DFT results

| Crystal | Symmetry | Case | Theory | Remark | Result |
|---|---|---|---|---|---|
| fcc Ir | Fm-3m | Re migration by the vacancy mechanism, path: the lowest for long-range travel, on Ir's site, paired with a vacancy of Ir | r2SCAN | - | diffusion energy barrier 3.30 eV |
| hydrogen-terminated silicon (110) with one Si-H bond per top-layer atom | - | etch step (*Si)(*SiH)2SiF + HF(g) + H2O(g) → (*SiH)2SiF2 + *SiH + H2O(g) (HF breaking the Si-Si back bond, with H2O as the proton's relay), simulation cell of 1.25 nm² | HSE06-D3(BJ)//r2SCAN+rVV10 | not checked against measurements | E(slab with both reactants co-adsorbed) − E(slab) − ΣE(isolated molecules) -0.77 eV; energy of reaction for infinitely separated reactants and products -0.78 eV; E(adsorbed products) − E(separated reactants) -1.00 eV; desorption energy of the gas-phase product 0.21 eV |
| clean Mo(110) single-crystal surface | - | ordered monolayer of the carboxylic acid C19H38O2 (R-COOH → RCOO* + ½ H2, R = octadecyl), 2-molecule cell, 4.09 molecules/nm² | rev-vdW-DF2 | not checked against measurements | bare-substrate work function 4.83 eV |
| the reaction Ta(CH3OH)(CH3O)(NH)* → Ta(CH3O)(NH)* + CH3OH* on N-terminated ε-TaN(10-11) | - | - | rev-vdW-DF2 | this method missed its lab check | forward activation barrier from the adsorbed reactant 0.61 eV |
| fourth transition state in the aqueous cleavage of the Si-O bond of SiF3-OSiH3 (a cluster model of SiO2) by OH⁻ with N(CH3)4⁺ | - | 3 further explicit waters, etchant at 1 mol/L, its parts already together, associative path; at this point: Si-O breaks | B3LYP-D4/C-PCM | - | d(Si–O) for the bond to the leaving group 2.407 Å; magnitude of the imaginary frequency ν‡ 65 cm^-1 |
| CO⁺ + FeH(CO) + 2e⁻ fragmentation channel of gas-phase FeH(CO)$_{2}$ under electron impact | - | - | CCSD(T)//ωB97X-D3(BJ) | not checked against measurements; a ground state's spin is unsure | thermodynamic energy threshold E$_{thr}$ at 0 K 14.64 eV |
| CH$_{4}$ adspecies on the Si termination of NbSi$_{2}$(10-12) | - | - | detailed balance with unit sticking on rev-vdW-DF2 | this method missed its lab check on binding energies | log10 k$_{des}$ (s⁻¹) at 200 °C 11.4; log10 k$_{des}$ (s⁻¹) at 300 °C 11.5; log10 k$_{des}$ (s⁻¹) at 400 °C 11.5 |
| [Hf(C$_{3}$H$_{4}$O$_{3}$)(OH)$_{2}$(H$_{2}$O)$_{3}$] dissolved in water | - | pentagonal bipyramidal, singlet, ligand bound by 1 alcohol O and 1 carboxyl O; ligand, in any protonation state: L-lactate | ωB97M-V/SMD//B3LYP-D4 with no outer waters | - | q$_{IAO}$(Hf) 1.69 e; intrinsic atomic orbital charge on the L-lactate ligand -1.23 e; mean net charge per inner-sphere water molecule in the intrinsic atomic orbital basis 0.18 e; average OH ligand charge (IAO) -0.50 e; IAO charge on the most positive H 0.439 e |
| melt-quenched amorphous InGaZnO$_{4}$ (quench rate 270 K/ps) | - | O atom (bonded to 2 In and 1 Ga; 3.19 Å from the defect) at an O vacancy (charge 0; the missing O was bonded to 2 In and 1 Ga; nearest metals In at 1.7 Å, In at 2.1 Å, Ga at 2.4 Å, Ga at 3.1 Å and Ga at 3.4 Å) | LAK on r2SCAN geometries | such values missed their lab check; a learned potential made the glass; the structure isn't a minimum in HSE06 | ¹⁷O quadrupole coupling C_Q (eQV_zz/h) 5.68 MHz |
| hydroxylated m-HfO$_{2}$(-111), OH_t = 2.3 nm⁻² and OH_br = 2.3 nm⁻² (t = terminal, br = bridging) | - | reaction (O)2Hf(C5H5)(NMe2)* + H2O → (O)2Hf(C5H5)(OH)* + HNMe2 (co-reactant's ligand exchange; following O-H* + HfCp(NMe2)3 → O-Hf(C5H5)(NMe2)2* + HNMe2 and then O-H* + O-Hf(C5H5)(NMe2)2* → (O)2Hf(C5H5)(NMe2)* + HNMe2; the grafted Hf is bonded to three O of the surface), A = 1.31 nm² per surface cell | ωB97M-V//r2SCAN+rVV10 | r2SCAN+rVV10 missed its lab check on barriers; the barrier may be largely the molecule's release from another site | E$_{a}$ from the adsorbed state 0.91 eV; transition state energy with respect to the isolated reactants -0.38 eV; reverse barrier from the adsorbed products 1.43 eV; overall energy barrier including desorption (largest rise from any state to a later one) 1.35 eV |
| BC adspecies on the Al termination of CuAl$_{2}$(001) (theta phase) | - | - | rev-vdW-DF2 | - | Bader net charge Q$_{ads}$ -2.59 e; ΔΦ (after minus before adsorption) at one adsorbate per 1.46 nm² 0.17 eV; highest-frequency harmonic mode of the adsorbate 1356 cm^-1 |
| 1,2,4-triazole adsorbed on Ru(0001), with a full layer of H in fcc hollows | - | coverage 0.99 per nm², intact | r2SCAN+rVV10 | - | sum of the net atomic Bader charges over the adsorbate 0.08 e; work function change upon adsorption -0.54 eV |
| Ge(OH)$_{3}$-NH$_{2}$ in water | - | prior to attack on the bond marked by the dash | B3LYP-D4/C-PCM | - | d(Ge–N) for the bond to the leaving group 1.811 Å |
| Ti$_{5}$Si$_{3}$ | P6$_{3}$/mcm, #193 | molybdenum diffusing by the vacancy mechanism, substitutional on the Ti site, paired with a Ti vacancy, chemical potentials limited by the elemental phases or spontaneous vacancy formation, competing compounds neglected | optB86b-vdW on r2SCAN geometries | the same calculation in r2SCAN missed its lab check; a lower path may be missing; diffusion in real samples may be far faster | activation energy of diffusion with equilibrium vacancies, Ti-rich 5.82 eV; activation energy of diffusion with equilibrium vacancies, Si-rich 4.57 eV |
| gas-phase reaction Al(CH3O)Cl2 → AlHCl2 + HCHO | - | - | RPBE//PBE0-D3(BJ) | the same calculation in ωB97M-V missed its lab check on main-group barriers; the saddle lies below the separated products | enthalpy of activation at 298 K for a single step 165.5 kJ/mol |
| gas-phase dissociation SnH2(thf) → SnH(thf) + H | - | thf: tetrahydrofuran | CCSD(T)//ωB97X-D3(BJ) | not checked against measurements | BDE at 0 K 2.77 eV |